Simulation summary

formula; case; functional; remark; mixing energy relative to isostructural HfZrS₄ and HfPtS₄ sheets [meV/atom]
Hf2ZrPtS8; sheet; DFT (r2SCAN); doubtful: it includes the strain energy of another functional's geometry; 36.50